First-principles data

- TiSi₃C₄ (space group No. 38), under biaxial strain of +1% in the (001) plane: HSE calculated minimum direct band gap 2.608 eV
- CoNi3 (space group R-3m): r²SCAN average volume per atom 10.5 A^3/atom
- NbSi₃C₃Sn (space group No. 6): PET-OMAD-S (machine-learned potential) incompressibility 118 GPa
- ScZr₃Ge₂ (space group No. 115): MACE-MPA-0 (machine-learned potential) formation enthalpy -0.68 eV atom⁻¹